When BaMo2O3(PO4)(P2O7) (Cc) is calculated with r²SCAN+U, with HSE06's ε∞, the static dielectric constant is 11.
When Zn2Ge3O8 (P4332) is calculated with r²SCAN0, the static dielectric constant is 9.
When Sc3Ga5O12 (Ia-3d) is calculated with r²SCANh, the static dielectric constant is 20.
We ran r²SCANh on sillenite Bi12ZrO20 and found that its static dielectric constant is 59.
We ran r²SCANh on AgGaTeS (Cc) and found that its static dielectric constant is 10.
When α-MnMoO4 is calculated with r²SCAN+U, with HSE06's ε∞, the static dielectric constant is 8. Measurements on MnMoO4 (C2/m) find a static permittivity of 8.5 (ceramic, microwave frequency).
When HgBeSe2 (I-42d) is calculated with r²SCANh, the static dielectric constant is 14.
We ran r²SCAN on Ag2MoO4 (Fd-3m) and found that its static dielectric constant is 10. As measured, Ag2MoO4 (Fd-3m) has a static permittivity of 8.08 (ceramic, microwave frequency, sintered at 450 °C).
We ran HSE06 on alpha-SrSiO3 and found that its static dielectric constant is 8. As measured, it has a static permittivity of 7 (approximate value).
We ran r²SCAN+U, with HSE06's ε∞ on Cu2CoSiO5 (C2/m) and found that its static dielectric constant is 8.
We ran r²SCANh on double perovskite Sr2YNbO6 and found that its static dielectric constant is 30. In experiments on it, the static permittivity is 32 (ceramic, microwave frequency).
When Föppl-structure Li2O2 is calculated with r²SCANh, the static dielectric constant is 8.
We ran r²SCAN0 on DyNbO4 (C2/c) and found that its static dielectric constant is 18. Measurements on DyNbO4 (C2/c) find a static permittivity of 17.8 (ceramic, microwave frequency (GHz)).
We ran r²SCAN+D4 on Cd3O(OH)4 (P-3m1) and found that its static dielectric constant is 9.
We ran r²SCAN+U, with HSE06's ε∞ on Ba9Ca3La4Fe8O30 (P1) and found that its static dielectric constant is 24.
When ScAsO4 (I41/a) is calculated with r²SCAN, the static dielectric constant is 15.
We ran r²SCANh on BaTi5O11 (P21/c) and found that its static dielectric constant is 46. Experimentally, it has a static permittivity of 42 (monoclinic, ceramic, microwave frequency).
When K2Sb4S7 (C2/c) is calculated with r²SCAN+rVV10, the static dielectric constant is 17.
When Fe7Ti5O18 (P1) is calculated with r²SCAN+U, with HSE06's ε∞, the static dielectric constant is 22.
We ran HSE06 on CuCr2O4 (I41/amd) and found that its static dielectric constant is 14.
When Ga2GeTe (I-42d) is calculated with r²SCAN, the static dielectric constant is 16.
When pyrochlore Y2Ti2O7 (Fd-3m) is calculated with HSE06, the static dielectric constant is 129.
We ran r²SCANh on ZnInGaSe4 (I-4) and found that its static dielectric constant is 10.
When BaCa2(CO3)2F2 (Cmcm) is calculated with HSE06, the static dielectric constant is 9.